First-principles data

| formula | space group | case | method | result |
|---|---|---|---|---|
| SnAgRh2 | Fm-3m, cubic | - | SCAN | D(E) averaged from about 0.2 eV below to about 0.2 eV above E_F 0.395 states/eV per atom; Fermi-surface average of v_F 5.306 10⁵ m/s |
| TiPd7 | Fm-3m | -1.5% biaxial strain in the (001) plane | PET-OMat-S (machine-learned potential) | strain energy E_s 3.382 meV/atom; avg. in-plane stress (+ = tension) -2.506 GPa |
| Tl3Sr2BaS3Cl3 | Cm, monoclinic | (001) biaxial strain, ε = -2% | r2SCAN meta-GGA | atomic volume 31.7 Å³ per atom |
| Al2InAsP2 | P3m1, trigonal | - | DFT-LDA | elastic tensor component C13 41.61 GPa; elastic tensor component C33 150.8 GPa; elastic tensor component C44 35.62 GPa; Poisson's ratio (Hill) 0.276; empirically predicted hardness H_V 6.158 GPa; longitudinal acoustic velocity (polycrystalline average) 5.901 km/s |
| Zn3Ca2 | P-3m1, trigonal | - | PET-OMat-S (machine-learned potential) | elastic tensor component C44 13.73 GPa; Poisson's ratio (Hill) 0.252; longitudinal acoustic velocity (polycrystalline average) 3.743 km/s; S-wave velocity of the polycrystalline material 2.156 km/s; Debye temperature from elastic constants 239.0 K |
| Ga3NP2 | I-4m2 | -2% uniaxial strain along [001] | r2SCAN meta-GGA | lattice parameter a 3.674 angstrom; c-axis length 14.95 angstrom; calculated density 4.690 g/cm3; average nearest-neighbor distance 2.188 angstrom; distance from nitrogen to the closest atom in its first coordination shell 2.073 angstrom; largest N–ligand distance in the first coordination shell 2.073 angstrom |
| Zr2S | Cmcm, orthorhombic | - | HSEsol | calculated energy gap 0.00 eV |
| Ag2MgGeS4 | P-42m, tetragonal | - | r2SCAN meta-GGA | calculated density 4.102 g/cm3; average nearest-neighbor distance 2.342 angstrom; lattice parameter a 5.499 angstrom; c-axis length 5.903 angstrom; mean distance d_avg of the 4 nearest atoms from the Ge site 2.239 angstrom |
| CaNa2SiSe4 | I-42m, tetragonal | - | GGA-PBEsol | lowest zone-center optical phonon frequency (negative if imaginary) 67.74 cm^-1; average high-frequency dielectric constant 5.915; orientationally averaged refractive index in the long-wavelength limit 2.432; n_e − n_o 0.057 |
| ScInPbI6 | P312 | - | DFT-LDA | ΔH_f -1.18 eV per atom |
| Sc6Zn2O | Fm-3m, cubic | - | HSE06 hybrid DFT | bulk elastic modulus 79 GPa |
| Ti3NbZn2 | P4/mmm | - | DFT-LDA | D(E) averaged from about 0.2 eV below to about 0.2 eV above E_F 1.030 states/eV per atom |